Simulation summary

Crystal  Case  Functional  Remark  avg. O Born effective charge (BEC, aa component) [e]  Average Born effective charge of O along the b axis [e]  Average c-axis Born charge of oxygen [e]
superlattice of alternating (111) layers of perovskite SrTiO<sub>3</sub> and BaZrO<sub>3</sub>  alternating 2 and 2 cation layers, stress-free, space group P1, pseudocubic axes with a ≤ b ≤ c  PBEsol on r2SCAN+rVV10 geometries  not checked against measurements  -3.10  -3.10  -3.10
perovskite-type SrZrO<sub>3</sub> co-doped on the Zr sublattice with 1 In and 1 Ta per 8 formula units  lowest-energy configuration found, zero stress, space group P-1, pseudocubic axes with a ≤ b ≤ c  PBEsol on r2SCAN+rVV10 geometries  not checked against measurements  -2.75  -2.76  -2.77